Calculated properties

optPBE-vdW gives hexagonal ZrO [P-62m] (remark: without LO-TO splitting) a highest optical phonon frequency at Γ of 511 1/cm.
HSE12s predicts that monoclinic Mo3Ag [P2/m] (remark: without LO-TO splitting) has a highest optical phonon frequency at Γ of 248 1/cm.
rVV10 gives solid hydrogen peroxide (HO) [P4_12_12] (8 GPa) (remark: without LO-TO splitting) a highest optical phonon frequency at Γ of 3087 1/cm.
MACE-MPA-0 (machine-learned potential) predicts that monoclinic K2H2S [C2/c] (remark: without LO-TO splitting) has a highest optical phonon frequency at Γ of 4385 1/cm.
PET-OMAD-S (machine-learned potential) gives RbLiTl2BrCl3 [Pm] (remark: without LO-TO splitting) a highest optical phonon frequency at Γ of 350 1/cm.
MACE-MPA-0 (machine-learned potential) gives tetragonal YZr2Ni2 [I4/mmm] (remark: doubtful: it relaxed to a cell whose proportions differ from the given one's by over 8%; without LO-TO splitting) a highest optical phonon frequency at Γ of 220 1/cm.
rigid-ion Morse (force field) gives monoclinic Ca2Ti2SnSiO10 [C2] ((010)-plane biaxial strain: +1.5%) (remark: without LO-TO splitting) a highest optical phonon frequency at Γ of 928 1/cm.
PBEsol+D3(BJ)-ATM predicts that Mg4TeSe3 [Pm-3m] (+2% biaxial strain in the (111) plane, other dimensions held) (remark: without LO-TO splitting) has a highest optical phonon frequency at Γ of 273 1/cm.
r2SCAN meta-GGA predicts that wurtz-stannite AgCd2GaS4 (remark: without LO-TO splitting) has a highest optical phonon frequency at Γ of 348 1/cm.
HSE06 hybrid DFT gives Ru5Cu [P-62m] (remark: without LO-TO splitting) a highest optical phonon frequency at Γ of 264 1/cm.
HSE06 hybrid DFT predicts that cubic CoZn [Pm-3m] (remark: doubtful; without LO-TO splitting) has a highest optical phonon frequency at Γ of 204 1/cm.
optB88-vdW gives Cu2ZnCl4 [I-42m] (remark: without LO-TO splitting) a highest optical phonon frequency at Γ of 267 1/cm.
PET-OMat-S (machine-learned potential) predicts that tetragonal Hf2PtNiGe2 [P-4m2] (remark: without LO-TO splitting) has a highest optical phonon frequency at Γ of 225 1/cm.
r2SCAN meta-GGA predicts that orthorhombic AuGaSSe [I2_12_12_1] (at the lattice parameters of AgGaSSe) (remark: without LO-TO splitting) has a highest optical phonon frequency at Γ of 327 1/cm.
GGA-PBEsol gives trigonal Cd2B [P-3m1] (at the lattice parameters of Mg2B) (remark: without LO-TO splitting) a highest optical phonon frequency at Γ of 566 1/cm.
GGA-PBEsol predicts that CuInSiS4 [I-4] (-0.5% biaxial strain in the (001) plane) (remark: without LO-TO splitting) has a highest optical phonon frequency at Γ of 515 1/cm.
r2SCAN meta-GGA gives trigonal PbGe5Si2 [P3m1] (remark: without LO-TO splitting) a highest optical phonon frequency at Γ of 462 1/cm.
SevenNet-0 (machine-learned potential) gives tetragonal CaLa2Hg3 [P4/mmm] (remark: without LO-TO splitting) a highest optical phonon frequency at Γ of 141 1/cm.
r2SCAN meta-GGA predicts that rhombohedral CdGaAsTe [R3m] (remark: without LO-TO splitting) has a highest optical phonon frequency at Γ of 221 1/cm.
GGA-PBEsol gives monoclinic Ag2Au2SnPbO4 [C2] (remark: without LO-TO splitting) a highest optical phonon frequency at Γ of 536 1/cm.
r2SCAN meta-GGA gives Sr2NbO4 [I4/mmm] (at 5 GPa) (remark: without LO-TO splitting) a highest optical phonon frequency at Γ of 675 1/cm.
GGA-PBEsol predicts that Zn3Al [C2/m] (remark: without LO-TO splitting) has a highest optical phonon frequency at Γ of 284 1/cm.
GGA-PBEsol gives TlMgInCl6 [P312] (remark: without LO-TO splitting) a highest optical phonon frequency at Γ of 287 1/cm.
r2SCAN+D3(BJ) gives GeBiTe2Se [C2] (+1% biaxial strain in the (001) plane, other dimensions held) (remark: without LO-TO splitting) a highest optical phonon frequency at Γ of 300 1/cm.